hexagonal WSnS4 in No. 187 by rev-vdW-DF2 -> ΔEf -0.49 eV atom⁻¹
monoclinic InGaAl2Se6 in No. 8 by PBEsol -> mean atomic volume 23.6 Å3/atom